monoclinic Fe5Co3 (C2/m), +1.2% (001) biaxial strain
functional: MEAM (force field)
atomic volume: 12 A^3/atom

Y3TlZnP4 (P-43m)
functional: PBE
incompressibility: 40 GPa

Sc3BAl2N6 (Amm2)
functional: PBEsol
formation enthalpy: -1.2 eV atom⁻¹

rhombohedral In5P3As2 (R3m)
functional: PET-OMat-S (machine-learned potential)
lowest optical phonon frequency at Γ (imaginary shown as negative): 35.23 cm-1

tetragonal Li2Ag3 (I4/mmm), +1.6% (001) biaxial strain
functional: MACE-MPA-0 (machine-learned potential)
elastic strain energy: 0.836 meV atom⁻¹
mean in-plane normal stress in the tension-positive convention: 0.522 GPa

rhombohedral ZnSnO3 (R3c), +2% (0001) biaxial strain
functional: PBE
elastic strain energy: 8.872 meV atom⁻¹
mean in-plane normal stress in the tension-positive convention: 6.149 GPa

rhombohedral TaWB2 (R-3m)
functional: PBEsol
density of electronic states g(E) within roughly 0.2 eV on either side of the Fermi level: 0.331 states/eV per atom
average vF: 5.314 10⁵ m/s

monoclinic Hf2ZrTiO8 (Pm), +3% (010) biaxial strain
functional: PBEsol
remark: doubtful
average electron effective mass: 4.09 m_e

rhombohedral YLuAl2O6 (R3), cell parameters taken from LuBiAl2O6
functional: HSE06@PBE
theoretical VBM–CBM gap: 6.7 eV

LaNbO4 (Cmmm), at 1.5 GPa
functional: PBEsol
a: 7.196 Å
unit-cell edge length b: 7.343 Å
lattice parameter c: 3.267 Å
D_calc: 5.692 g/cm³
mean distance to the closest neighbouring atom: 2.040 Å
⟨d⟩ from the La site to its 6 NNs: 2.362 Å
lab value: LaNbO4 (monoclinic, C2/c) at ambient pressure: density = 5.906 g/cm³ (powder, X-ray density, XRD unit cell)

LiCaSn2 (F-43m)
functional: PW91
atomic volume: 27 A^3/atom

monoclinic Ga2GeSiO7 (Cm)
functional: PBEsol
D_calc: 4.822 g/cm³
mean distance to the closest neighbouring atom: 1.722 Å
a: 6.391 Å
unit-cell edge length b: 8.084 Å
lattice parameter c: 4.930 Å
conventional-cell β: 107.8 °